Calculated properties

When Sr2SiGeH12 (R-3m) is calculated with r2SCAN, the volume per atom is 10.0 Å³/atom.